Computed values

With r2SCAN+rVV10, we obtain for Si11C49H40 glass (at.%, 1.890 g/cm3) (remark: a learned potential made the glass) an elastic modulus (E) of 104.263 GPa, an average number of nearest neighbors per atom of 3.547, a mean bond length of 1.669 angstrom, a ΔE_f of 0.137 eV per atom and a P of 3.717 GPa.
With r2SCAN+rVV10, we obtain for Si67C33 glass (at.%, 2.352 g/cm3) (remark: a learned potential made the glass) an elastic modulus (E) of 143.010 GPa, a mean bond length of 2.083 angstrom, a ΔE_f of 0.289 eV per atom and a P of -6.712 GPa.
Calculations on Si75C25 glass (2.384 g/cm3) with r2SCAN+rVV10 (remark: a learned potential made the glass) yield an elastic modulus (E) of 140.759 GPa, a mean bond length of 2.154 angstrom, a ΔE_f of 0.274 eV per atom and a P of -4.550 GPa.
With r2SCAN+rVV10, we obtain for B59N41 glass (2.877 g/cm3) (remark: a learned potential made the glass) an elastic modulus (E) of 442.642 GPa, an average number of nearest neighbors per atom of 3.784, a mean bond length of 1.577 angstrom, a ΔE_f of -0.659 eV per atom and a P of 5.951 GPa.
Calculations on amorphous B38C31N20H11 at 3.148 g/cm³ with r2SCAN+rVV10 (remark: a learned potential made the glass) yield an elastic modulus (E) of 587.075 GPa, an average number of nearest neighbors per atom of 4.060, a mean bond length of 1.556 angstrom, a ΔE_f of 0.014 eV per atom and a P of 38.443 GPa.
Calculations on Si22B27N27H24 glass (at.%, 2.616 g/cm3) with r2SCAN+rVV10 (remark: a learned potential made the glass) yield an elastic modulus (E) of 218.721 GPa, a mean bond length of 1.741 angstrom, a ΔE_f of -0.393 eV per atom and a P of 10.502 GPa.
Calculations on Si79H21 glass (at.%, 2.302 g/cm3) with r2SCAN+rVV10 (remark: a learned potential made the glass) yield an elastic modulus (E) of 104.570 GPa, a mean bond length of 2.327 angstrom, a ΔE_f of 0.243 eV per atom and a P of 4.473 GPa.
With r2SCAN+rVV10, we obtain for C58H42 glass (at.%, 2.461 g/cm3) (remark: a learned potential made the glass) an elastic modulus (E) of 373.828 GPa, an average number of nearest neighbors per atom of 3.718, a mean bond length of 1.493 angstrom, a ΔE_f of 0.254 eV per atom and a P of 30.556 GPa.
With r2SCAN+rVV10, we obtain for amorphous C50Si26H24 at 2.447 g/cm³ (remark: a learned potential made the glass) an elastic modulus (E) of 211.616 GPa, a mean bond length of 1.805 angstrom, a ΔE_f of 0.198 eV per atom and a P of 2.830 GPa.
With r2SCAN+rVV10, we obtain for amorphous C59H41 at 1.991 g/cm³ (remark: a learned potential made the glass) an elastic modulus (E) of 179.023 GPa, an average number of nearest neighbors per atom of 3.439, a mean bond length of 1.483 angstrom, a ΔE_f of 0.163 eV per atom and a P of 8.970 GPa.
Calculations on C50Si50 glass (2.591 g/cm3) with r2SCAN+rVV10 (remark: a learned potential made the glass) yield an elastic modulus (E) of 244.910 GPa, a mean bond length of 1.940 angstrom, a ΔE_f of 0.224 eV per atom and a P of -13.326 GPa.
With r2SCAN+rVV10, we obtain for amorphous Si54N36H10 at 2.268 g/cm³ (remark: a learned potential made the glass) an elastic modulus (E) of 130.120 GPa, an average number of nearest neighbors per atom of 3.573, a mean bond length of 1.960 angstrom, a ΔE_f of -0.532 eV per atom and a P of -4.134 GPa.